Computed values

Crystal & Space group & Case & Method & Remark & Result \\
\hline
antiparallel bilayer of H-WTe2 on SnS2 sliding from AbC AcA to AbC BaB stacking & - & sites lettered from the bottom, anions in capitals, strained to a common lattice & HSE06-D3(BJ) on r2SCAN+rVV10 geometries & not checked against measurements; rough, as the gap is nearly or fully closed & change in the electrostatic potential step (vacuum above minus below) -162.6 mV; switchable 2D polarization (half the magnitude of the change in the vertical dipole per area) 0.720 pC/m \\
atomistic model 2 of the all-amorphous SiO$_{2}$-on-InGaZnO$_{4}$ stack & - & O atom (bonded to 1 H at 0.96 Å, 1 Si at 1.68 Å and 1 In at 2.39 Å; bonded to the added H; 2.0 Å into the amorphous SiO2 from the interface) at interstitial H (charge +1; 2.8 Å into the amorphous SiO2 from the interface) in a stack & PBEsol ΔSCF on HSE06 geometries & atoms' shifts narrowly missed their lab check; one small model of the interface & core-level O 1s binding-energy shift (relative to the same atom without the defect) 3.65 eV; initial-state part of the O 1s shift (relative to the same atom without the defect) 2.93 eV; final-state (screening) part of the O 1s shift (relative to the same atom without the defect) 0.72 eV \\
a-In$_{2}$O$_{3}$ & - & In atom (bonded to 6 O; 3.12 Å from the defect) at interstitial H (charge -1; as H on metal; nearest metals In at 1.9 Å, In at 2.7 Å, In at 2.9 Å, In at 3.1 Å and In at 3.2 Å) & LAK on r2SCAN geometries & such values missed their lab check, which had only other elements; a learned potential made the glass; usually not the lowest form at this charge & quadrupole coupling C_Q of ¹¹⁵In -242 MHz \\
periclase (MgO) & - & Os substitutional on Mg, charge 0, atom: Mg with 6 O at 2.10 to 2.11 Å, 3.0 Å from the defect & PBEsol ΔSCF on r2SCAN geometries & such values missed their lab check, which had only other elements; the frozen core may make Mg's shifts 10 to 20% too large & core-level Mg 2p binding-energy shift (relative to the perfect crystal) 0.02 eV \\
YAl3N4 & Cm & Sc on Al's site, an ordered alloy, on the 2a site with 4 N neighbours at a mean 1.95 Å & r2SCAN with HSE06 band edges & a further charge may be stable & only stable charge 0.00 e \\
amorphous SiO$_{2}$ surface model (OH coverage = 4.1 nm⁻²) & - & band of the Si-O stretch of OH bonded to Si (mixed with the motion of the slab's own bonds; bend of OH bonded to Si; the higher in wavenumber of 2 such; one mode per cell) at the reacting site after the step O-H* + O-Si(nPr)Cl2* → (O)2Si(nPr)Cl* + HCl (earlier: Si(nPr)Cl3 binds at O-H and loses Cl as HCl), 1.5 nm² cell & r2SCAN+rVV10 & one small patch, and a learned potential made the glass; the product may have lower forms & mean length of the stretching bonds 1.600 Å; Cartesian force constant between the bond's two atoms (along the bond) 31.3 eV/Å²; share of the named motion in the band 55 % \\
clean Ir(111) surface & - & Cl atom (in Cl4Mo; bonded to Mo, and to Ir of the surface; one of 3 alike) of the adsorbed product of the step MoCl5 → MoCl4* + Cl*, coverage 0.98 per nm² & PBEsol ΔSCF on r2SCAN+rVV10 geometries & its lab check passed, but had no case like this; the product may have lower forms & core-level Cl 2p3/2 binding energy (from the Fermi level, calibrated to one measured line) 198.47 eV \\
amorphous In-Zn oxide (In:Zn = 5:1) & - & 12 O atoms (those within 4 Å of the defect) at interstitial H (charge -1; as H on metal; nearest metals In at 1.9 Å, In at 1.9 Å, In at 3.1 Å, In at 3.3 Å and Zn at 3.4 Å) & DFT-r2SCAN & not checked against measurements; a learned potential made the glass; usually not the lowest form at this charge; without the cell's charged background, about 0.2 eV higher per unit of positive charge & mean initial-state O 1s binding-energy shift (relative to the same atoms without the defect) -0.18 eV \\
otherwise H-covered Si(110) & - & band of the Ge-Si stretch of SiH2 bonded to C and Ge (one mode per cell) at the reacting site after the step SiH3CH3(g) → SiH2CH3* + H* (at two bonded surface atoms (bare Ge and bare Ge)), 1.3 nm² cell & DFT-PBEsol & the product may have lower forms & mean length of the stretching bonds 2.393 Å \\
amorphous indium-gallium oxide (2:1 In:Ga) & - & In atom (bonded to 6 O; 3.48 Å from the defect) at an O vacancy (charge +2; the missing O was bonded to 2 In and 1 Ga; nearest metals In at 2.0 Å, In at 2.1 Å, Ga at 2.4 Å, In at 2.9 Å and Ga at 3.4 Å) & LAK on r2SCAN geometries & such values missed their lab check, which had only other elements; a learned potential made the glass; includes a lasting rearrangement of the glass & quadrupole coupling C_Q of ¹¹⁵In -162 MHz \\
monoclinic ZrO$_{2}$ & - & Sc substitutional on Zr complexed with a Cl substitutional on O, in its lowest form at each charge & DFT-HSE06 & not checked against measurements & lowest principal value of the elastic dipole (positive if it expands the crystal) (charge 0) -0.6 eV; middle principal value of the elastic dipole (positive if it expands the crystal) (charge 0) 9.6 eV; highest principal value of the elastic dipole (positive if it expands the crystal) (charge 0) 20.1 eV \\
Al(111) clean surface & - & reaction WF5* → WF4* + F* (further dissociation; following WF6 → WF5* + F*; the grafted W is bonded to four Al of the surface), 1.10 nm² cell & r2SCAN+rVV10 & the starting surface has a lower form & W-F distance at the transition state (a bond that the reaction breaks) 2.77 Å; lower bound on the transition state's imaginary frequency 76 cm-1 \\
rutile GeO$_{2}$ & - & N substitutional on O complexed with a N substitutional on O, charge +1, spin 1/2, about C1 symmetry, nucleus: Ge with 4 O at 1.78 to 1.91 Å and 2 N at 1.92 Å, 1.92 Å from the atom with the most spin & DD-PBE0 on HSE06 geometries & this charge is never the stable one; the isotropic part lacks core polarization & isotropic ⁷³Ge hyperfine coupling a 15.6 MHz; axial ⁷³Ge hyperfine coupling b (A∥ = a + 2b) -0.68 MHz \\
outward diffusion of H at the Pd(111) surface & - & the most weakly bound atom of an adsorbed layer of 10.1 H atoms/nm² (6 per cell), with the others left on the surface, from its most stable site up to 2.15 Å deep to that on the surface & BEEF-vdW on rescaled rev-vdW-DF2 geometries & not checked against measurements & overall barrier (without zero-point energy) 0.03 eV \\
V_N–2H complex near the Si$_{2}$N$_{2}$O/Si(001) interface & - & 0.2 Å into the Si from interface 1 & DFT-HSE06 & one site in one model; not checked against measurements & binding energy (positive if bound) relative to 2 separate atoms of interstitial H 4.5 Å into the amorphous Si2N2O (Fermi level at the CBM of Si) -0.27 eV \\
Si replacing Cu at the coincident-site interface formed by Al-terminated θ-CuAl$_{2}$(001) and Ta-terminated WC-type TaN(0001) & - & substituting for Cu 3.1 Å from the interface plane, one solute atom per 1.08 nm², matched at 3:15 surface cells, rotated by 15°, TaN strained by 0.1% and -3.7% & DFT-r2SCAN & not checked against measurements; an idealized interface, with no sites tried inside the TaN & segregation energy from a substitutional site in bulk CuAl2 (negative if bound) -0.12 eV \\